Computed values

## BaFe3O4 (space group Cmmm)
DFT-PBEsol results
crystal density: 5.241 g/cm3
nearest-neighbor distance averaged over all atoms: 2.000 Å
unit-cell parameter a: 5.392 Å
length of lattice vector b: 10.82 Å
cell parameter along the c axis: 4.008 Å
avg. NN distance at the Fe site (4 neighbors): 1.900 Å

## Zn2Hg2SSe2Te (space group Amm2)
DFT-HSE06 results
crystal density: 6.593 g/cm3
nearest-neighbor distance averaged over all atoms: 2.508 Å
unit-cell parameter a: 4.209 Å
length of lattice vector b: 8.416 Å
cell parameter along the c axis: 12.08 Å
avg. NN distance at the Hg site (4 neighbors): 2.678 Å